Q: What does AM05 give for C11b WSi2 (001) (7.8 Å slab) (remark: doubtful: it includes the strain energy of another functional's geometry)?
A: The surface energy is 2.90 J/m2.

Q: What does MACE-MPA-0 (machine-learned potential) give for AlIn4Ga3N8 (P-4)?
A: The transverse speed of sound in a polycrystal is 3.197 km/s and the elastic Debye temperature is 445.7 K.